Within DFT (r2SCAN), a La dopant on a Ba site in Rh₃BaGe₂ (P6/mmm) (1 in 6) is found to have an average DOS within approximately ±0.4 eV of the Fermi level of 0.333 states/eV per atom.

Within hybrid DFT (HSE06), a P dopant on a S site in GaBiO₂S (P4mm) (1 in 6) (remark: doubtful: it includes the strain energy of another functional's geometry) is found to have a ΔE_sub of 2.61 eV.

Within HSE12s, the Ga₂PdMn (110) surface (P4/mmm) (5.9 Å film) is found to have a magnetic moment per atom of 1.06 μB/atom.

A Sn dopant on an Al site (next to 4 As) in Al₃As₂Sb (Pmn2₁) (1 in 12) was studied in PET-MAD-S 1.6 (machine-learned potential), where its ΔE_sub equals 1.26 eV.

Within optB88-vdW, a (10-10) thin film of Sc₂MgB₆ (about 14 Å thick ({11-20} on the underlying hexagonal axes), with Y for the outermost Sc) is found to have an average DOS within approximately ±0.2 eV of the Fermi level of 0.227 states/eV per atom.

GaZn₃Cu₄La₂ (P-4m2) was studied in DFT-PBEsol, where its average DOS within approximately ±0.4 eV of the Fermi level equals 0.650 states/eV per atom.

Within hybrid DFT (HSE06), Si substituting for Ge in Ba2Mg6Ge3 (P31m) (1 in 9) is found to have a ΔE_sub of 0.45 eV.

MoCl₄ (C2/m) was studied in r²SCAN+rVV10, where its average distance between each Cl atom and its closest neighbour equals 2.359 Å.

Within DFT (r2SCAN), Mn₂W (P6₃/mmc) is found to have an a-axis length of 4.676 Å and a lattice constant c of 7.686 Å.

Within DFT-PBEsol, the C14 Ni₃Nb₂Si (10-10) surface (8.3 Å film) is found to have an E_surf of 2.71 J/m2.

Within r²SCAN+SOC, a Zn dopant on a Si site in SnPd₅Si (P4/mmm) (1 in 4) is found to have an average DOS within approximately ±0.4 eV of the Fermi level of 0.256 states/eV per atom.

Zn₃CuPt (C2/c) was studied in DFT-PBEsol, where its V/N equals 13.3 Å³/atom.

Within DFT-PBEsol, a neutral F vacancy defect in GaFeCsF₆ (P312) (27-atom cell) is found to have a total spin magnetic moment of the cell of 13 μB and a largest on-site spin moment of 3.663 μB.

the GaInAsSb (110) surface (P4mm) (13.4 Å film) was studied in DFT-PBEsol, where its work function equals 4.36 eV.

Within DFT-PBEsol, a neutral Ba vacancy in BaAuP (P-3m1) (54-atom cell) is found to have an average DOS within approximately ±0.4 eV of the Fermi level of 0.161 states/eV per atom.

Within DFT-PBEsol, the InRu₂Ta (110) surface (Fm-3m) (4.5 Å film) is found to have a work function of 4.67 eV.